| Formula | Space group | Functional | Result |
|---|---|---|---|
| Y2Co3P4 | No. 115 | r2SCAN meta-GGA | absorption of a small sphere in water (400 to 700 nm) 16 μm²/μm³; absorption of a small sphere in water (700 to 1350 nm) 6.8 μm²/μm³ |
| Cu2AuF8 | C2/m | r2SCAN+U+rVV10 | magnetic moment 0.09 μB per atom |